Within HSE06, the C–vacancy complex (C_Si–V_Si) in 4H-SiC (remark: C_Si–v_Si can rearrange into a lower defect; shallow levels aren't counted) is found to have a lowest stable charge state of -3 e.